PBE gives NiCoRuSi6 (P3m1) (+3% isotropic strain within the (0001) plane) an electronic DOS in a window of about ±0.2 eV centered on the Fermi energy of 0.388 states/eV per atom.

PBEsol gives B2 AlIr (Pm-3m) (remark: doubtful) an electronic DOS in a window of about ±0.2 eV centered on the Fermi energy of 0.236 states/eV per atom.

r²SCAN+rVV10 predicts that Pd2BaPAs (P4mm) has an electronic DOS in a window of about ±0.2 eV centered on the Fermi energy of 0.318 states/eV per atom.

rSCAN gives TiP-type HfP (P63/mmc) an electronic DOS in a window of about ±0.2 eV centered on the Fermi energy of 0.242 states/eV per atom.

PBE predicts that TiPt (Pm-3m) (on the lattice of HfPt) has an electronic DOS in a window of about ±0.2 eV centered on the Fermi energy of 1.657 states/eV per atom, an average v_F of 3.348 10⁵ m/s and a maximum local spin moment of 0.000 μB.

r2SCAN predicts that Cd2SeTe (R-3m) has an electronic DOS in a window of about ±0.2 eV centered on the Fermi energy of 0.221 states/eV per atom and an average v_F of 4.420 10⁵ m/s.

PBEsol gives AlP (P-6m2) an electronic DOS in a window of about ±0.2 eV centered on the Fermi energy of 0.307 states/eV per atom, an average v_F of 11.46 10⁵ m/s and an energy difference ΔE with respect to the wurtzite phase of 400.6 meV per atom.

PBEsol predicts that Zn4Cu2AuPt (Pmmm) has an electronic DOS in a window of about ±0.2 eV centered on the Fermi energy of 0.268 states/eV per atom.

MS2 predicts that InAlNAs (R3m) (remark: doubtful) has an electronic DOS in a window of about ±0.2 eV centered on the Fermi energy of 0.220 states/eV per atom and an average v_F of 8.399 10⁵ m/s.

LDA gives Sn2InCuO6 (Pmm2) an electronic DOS in a window of about ±0.2 eV centered on the Fermi energy of 0.246 states/eV per atom, a maximum local spin moment of 0.000 μB and a spin polarization near the Fermi level of -65.05 %.

PBE+D3 predicts that SrBa2Si6 (P-3m1) has an electronic DOS in a window of about ±0.2 eV centered on the Fermi energy of 0.303 states/eV per atom.

LAK predicts that Ag6InSn (P4/mmm) (remark: doubtful) has an electronic DOS in a window of about ±0.2 eV centered on the Fermi energy of 0.325 states/eV per atom.